First-principles data

the gas-phase silylation PtCl2(CO)2 + SiH2Cl2 → Pt(SiHCl2)Cl(CO)2 + HCl was studied in transition-state theory with Eckart tunneling on r²SCAN-D4//ωB97X-D3(BJ) (remark: not checked against measurements; a lower saddle may exist), where its log10 of the high-pressure-limit rate constant (cm³ molecule⁻¹ s⁻¹) at 100 °C equals -30.7, its log10 of the high-pressure-limit rate constant (cm³ molecule⁻¹ s⁻¹) at 200 °C equals -27.4, its log10 of the high-pressure-limit rate constant (cm³ molecule⁻¹ s⁻¹) at 300 °C equals -25.2 and its log10 of the high-pressure-limit rate constant (cm³ molecule⁻¹ s⁻¹) at 400 °C equals -23.7.

the gas-phase oxidative addition NbCp(CO)3 + Si2H6 → Nb(SiH3)2Cp(CO)3 was studied in transition-state theory with Eckart tunneling on PBE0-D3(BJ)//ωB97X-D3(BJ) (remark: the same calculation in ωB97M-V missed its lab check on rates; overstated, as the saddle lies below the reactants; may be far slower at low pressure), where its log10 of the high-pressure-limit rate constant (cm³ molecule⁻¹ s⁻¹) at 100 °C equals -11.3, its log10 of the high-pressure-limit rate constant (cm³ molecule⁻¹ s⁻¹) at 200 °C equals -12.1, its log10 of the high-pressure-limit rate constant (cm³ molecule⁻¹ s⁻¹) at 300 °C equals -12.6 and its log10 of the high-pressure-limit rate constant (cm³ molecule⁻¹ s⁻¹) at 400 °C equals -13.0.